Ba₆SnNb₄O₁₈ (R3̄m) by HSE06 hybrid DFT → calculated E_g 4.77 eV
NiPu₂ZrS₅ (Cmc2₁) by HSE06 hybrid DFT → calculated E_g 0.26 eV